According to r2SCAN meta-GGA, Cd2Hg4Se3S3 (P1) has a V/N of 27.5 Å³ per atom.

According to HISS, Pb2SeTe (Pmm2) (+1.6% uniaxial strain along [010]) has a V/N of 32.7 Å³ per atom.

At the GAM level, HgCd5Se4Te2 (P3m1, No. 156) shows a V/N of 34.1 Å³ per atom.

According to DFT (PBEsol), Ga4BAs5 (R3m, No. 160) (-1% uniaxial strain along [11-20]) has a V/N of 20.7 Å³ per atom.

At the MACE-MPA-0 (machine-learned potential) level, V2TaN3 (P4/mmm, No. 123) shows a V/N of 11.1 Å³ per atom.

At the DFT-LDA level, As2SSe2 (R-3m, No. 166) shows a V/N of 21.4 Å³ per atom.

According to r2SCAN meta-GGA, Al2CuAgO4 (P-6m2, No. 187) (+1% biaxial strain in the (0001) plane) has a V/N of 10.6 Å³ per atom.

At the r2SCAN+SOC level, Zn2Cd2STe3 (Amm2, No. 38) shows a V/N of 29.3 Å³ per atom.